crystal; system; functional; remark; result
amorphous HfO₂ film surface with an areal OH density of 6.7/nm²; "reaction O-H* + Hf(NMe2)4 → O-Hf(NMe2)3* + HNMe2 (Hf(NMe2)4 = tetrakis(dimethylamido)hafnium) at a full inhibitor layer of hexamethyldisilazane (bound by SiMe3(NHSiMe3) + H* → SiC3H9* + SiC3H11N; 2.5 per nm²), 1.19 nm² cell"; ωB97M-V//r2SCAN+rVV10; "not checked against measurements; one patch of a glass that a learned potential made; the top may be a constrained point on the way into the layer"; "transition-state energy (relative to the separated reactants) 0.65 eV; activation barrier (from the adsorbed state) 1.57 eV; shift of the transition-state energy by the inhibitor (inhibited less uninhibited surface, each at its best site) 2.78 eV"
amorphous Si3N4 with 4.3 NH2 and 4.3 NH per nm²; "reaction RuO4 → RuO4* (in which the surface's Si-N bond parts) at a full inhibitor layer of hexafluoroacetylacetone (enol) (bound by Hhfac + NH2* → C5HO2F6* + NH3; 1.7 per nm²), 1.16 nm² cell"; HSE06-D3(BJ)//r2SCAN+rVV10; "not checked against measurements; a structure isn't fully relaxed; from a constrained structure, not a true saddle; its edge-sharing tetrahedra may be unusually reactive; one patch of a glass that a learned potential made; the slab has a lower form"; "transition-state energy (relative to the separated reactants) 1.99 eV; activation barrier (from the adsorbed state) 2.35 eV; shift of the transition-state energy by the inhibitor (inhibited less uninhibited surface, each at its best site) 1.43 eV"
amorphous SiO₂ film surface with an areal OH density of 4.1/nm²; "reaction [C4H7O2]* + HfCl4 → Cl* + [C4H7O2]HfCl3 at a full inhibitor layer of butanoic acid (bound by nPrCOOH + OH* → C4H7O2* + H2O; 3.4 per nm²), 1.45 nm² cell"; rev-vdW-DF2//r2SCAN+rVV10; "not checked against measurements; an unconfirmed saddle; one patch of a glass that a learned potential made; the slab has a lower form"; "transition-state energy (relative to the separated reactants) 0.13 eV; activation barrier (from the adsorbed state) 1.50 eV"
bare W(110); "reaction [C2H3O2]* + WCl5 → Cl* + [C2H3O2]WCl4* at a full inhibitor layer of acetic acid (bound by AcOH → C2H3O2* + ½ H2; 7.4 per nm²), less one molecule per cell,, 1.48 nm² cell"; rev-vdW-DF2//r2SCAN+rVV10; "not checked against measurements; a structure isn't fully relaxed; from a constrained structure, not a true saddle; the true top may be higher"; transition-state energy (relative to the separated reactants) 1.05 eV